Calculated properties

1. Mo3B2 (space group P4/mbm): r²SCAN (remark: not checked against measurements) total Fermi surface area, summed over both spins 34.7 Å⁻², average Fermi velocity 6.04 ×10⁵ m/s, electronic density of states at the Fermi energy, N(E$_F$) 0.457 states/(eV atom)
2. lutetium monosilicide (space group Cmcm, No. 63): LAK (remark: not checked against measurements) total Fermi surface area, summed over both spins 19.1 Å⁻², average Fermi velocity 6.18 ×10⁵ m/s, electronic density of states at the Fermi energy, N(E$_F$) 0.398 states/(eV atom)
3. AlB2-type scandium diboride (space group P6/mmm, No. 191): RPBE (remark: not checked against measurements) total Fermi surface area, summed over both spins 29.9 Å⁻², average Fermi velocity 6.24 ×10⁵ m/s, electronic density of states at the Fermi energy, N(E$_F$) 0.323 states/(eV atom)
4. Heusler SnNi$_2$Li: LAK (remark: not checked against measurements; the lattice has imaginary phonons at 295 K in one or more functionals) total Fermi surface area, summed over both spins 41.4 Å⁻², average Fermi velocity 6.05 ×10⁵ m/s, electronic density of states at the Fermi energy, N(E$_F$) 0.601 states/(eV atom)
5. B2 osmium monosilicide: RPBE (remark: not checked against measurements) total Fermi surface area, summed over both spins 20.0 Å⁻², average Fermi velocity 11.9 ×10⁵ m/s, electronic density of states at the Fermi energy, N(E$_F$) 0.148 states/(eV atom)
6. hcp osmium: r2SCAN+SOC (remark: not checked against measurements) total Fermi surface area, summed over both spins 52.2 Å⁻², average Fermi velocity 7.96 ×10⁵ m/s, electronic density of states at the Fermi energy, N(E$_F$) 0.580 states/(eV atom)
7. SnAgLi$_2$ (space group F-43m, No. 216): TASK (remark: not checked against measurements) total Fermi surface area, summed over both spins 25.1 Å⁻², average Fermi velocity 11.2 ×10⁵ m/s, electronic density of states at the Fermi energy, N(E$_F$) 0.250 states/(eV atom)
8. palladosilicide (palladium silicide): LAK (remark: not checked against measurements) total Fermi surface area, summed over both spins 16.7 Å⁻², average Fermi velocity 7.89 ×10⁵ m/s, electronic density of states at the Fermi energy, N(E$_F$) 0.192 states/(eV atom)